At the r²SCAN+U level, a PbNi6Mn2Te3O18(11-20) slab (No. 176) shows a VBM depth below vacuum of 5.50 eV. According to DFT (r2SCAN), a Fe3Ni3Pt2(112) slab (No. 47) (slab: large) has a r²SCAN ΔE_ads(S) of -2.09 eV. At the the study of a defect (r²SCAN, against HSE06's band edges) level, a silver-on-silicon substitution in Mg2GeSiN4 (No. 31) shows a defect formation energy at mid-gap under the most favorable growth conditions of 6.59 eV. At the DFT (PBEsol) level, the (10-12) surface of Y2ScS3 (P-3m1) shows a surface energy σ of 0.63 J m⁻². At the hybrid DFT (HSE06) level, LiWO2(PO4) (No. 33) shows a calculated bandgap of 4.91 eV. At the DFT (r2SCAN) level, the (10-1) surface of Cu2ZnSnTe3Se (Cm) shows a surface energy σ of 0.38 J m⁻². At the DFT (r2SCAN) level, an Al12Si(110) slab (No. 204) shows a surface energy σ of 0.85 J m⁻². At the DFT (r2SCAN) level, a NaPd2Ag(116) slab (No. 139) shows a work function Φ of 3.67 eV. At the r²SCAN+U level, Na32Mn7NbO32 (No. 1) shows an incompressibility of 57 GPa. According to DFT (r2SCAN), La4SbTe7 (No. 115) has a magnetization M of 0.00 μB/atom. According to r²SCAN+rVV10, the (010) surface of Hf4C3O (Cmmm) has a surface energy σ of 2.10 J m⁻². At the hybrid DFT (HSE06) level, NaC6H3O5N2·H2O (No. 5) shows a calculated Eg^dir of 2.73 eV. At the DFT (r2SCAN) level, the (011) surface of MnP-type PdSi (Pnma) shows a surface energy σ of 1.18 J m⁻². At the a search for surface states (r²SCAN) level, corundum-type Mg4Ta2O9 (No. 165) (remark: may differ on a face or cut of like energy) shows a calculated in-gap extent of unoccupied surface states below the bulk CBM of 0.01 eV, a calculated extent of occupied surface states into the band gap of 0.02 eV and a calculated combined extension of occupied and unoccupied surface states into the gap of 0.03 eV. At the DFT (r2SCAN) level, Cu3AsSe2S2 (No. 5) shows an incompressibility of 74 GPa. According to r²SCAN+rVV10, dolomite-type MgCd(CO3)2 has a ΔEf of -1.91 eV atom⁻¹. According to DFT (r2SCAN), PdPtBi2 (No. 164) has a shear modulus μ of 28 GPa and a Young's modulus (Y) of 77 GPa. At the hybrid DFT (HSE06) level, RbCuTe3 (No. 14) shows a calculated Eg^dir of 1.08 eV and a calculated band-gap energy (incl. SOC) of 0.93 eV. According to DFT (PBEsol), V2MoRu (No. 225) has a volumetric mass density of 9.19 g/cc, an energy above the convex hull of competing phases of -22 meV/atom and a density of states at the Fermi level of 0.42 per eV per atom. At the r²SCAN+rVV10 level, RbHgBr3 (No. 15) shows a magnetization M of 0.00 μB/atom. At the r²SCANh level, Mg15HgZn16S32 (I-4m2) shows a ΔEf of -1.29 eV atom⁻¹. In experiments on NdTe (Fm-3m), the density is 7.4 g/cm³ (cubic, theoretical density). At the r²SCAN+rVV10 level, NdTe (No. 225) shows a volumetric mass density of 7.13 g/cc, an energy above the convex hull of competing phases of -63 meV/atom and a density of states at the Fermi level of 0.55 per eV per atom. According to DFT (r2SCAN), the (110) surface of Nb4Fe4Si7 (I4/mmm) has a surface energy σ of 2.29 J m⁻². At the DFT (r2SCAN) level, a neutral vacancy on the zirconium sublattice in Zr6PtSn (No. 200) (Zr-rich) shows a defect formation energy of 2.23 eV. According to DFT (r2SCAN), a Zr2NiCu(20-1) slab (No. 11) (no spin) has a work function Φ of 3.58 eV. At the HSEsol level, Ca7Ti8GeTe8O48 (No. 149) shows a V/N of 12.5 Å^3/atom. According to hybrid DFT (HSE06), Li5TiP3 (P21/c) has a V/N of 16.8 Å^3/atom. According to DFT (r2SCAN), Ta11InSi24 (No. 5) has a volumetric mass density of 8.77 g/cc, an energy above the convex hull of competing phases of 104 meV/atom, an atomization energy per atom of 5.93 eV atom⁻¹ and a density of states at the Fermi level of 0.30 per eV per atom. At the r²SCAN+rVV10, with faces that a learned potential relaxed and DFT didn't level, LaGaSn (No. 63) shows a 5 nm particle formation energy from slabs optimized with a machine learning potential rather than DFT of -0.392 eV atom⁻¹. At the DFT (r2SCAN) level, Ti4NiAg (No. 123) shows an incompressibility of 131 GPa. According to band alignment (HSE06, as a correction to r²SCAN+rVV10), a Cu2CdSiSe2S2(100) slab (No. 5) has a HSE06 min(CBO, VBO) vs. InP of -0.13 eV, a HSE06 hole injection barrier from InP at the lowest-energy surface of -0.13 eV and a conduction-band discontinuity with respect to InP (HSE06 hybrid functional, lowest-energy surface) of 0.62 eV. At the DD-r²SCANH with spin-orbit coupling level, AgAl5Se8 (No. 216) shows a calculated bandgap of 1.69 eV.